crystal & space group & functional & remark & highest optical phonon frequency at Γ [cm-1] \\
\hline
rhombohedral LaCrH6 & R-3m & MACE-MPA-0 (machine-learned potential) & not the ground state; without LO-TO splitting & 1685 \\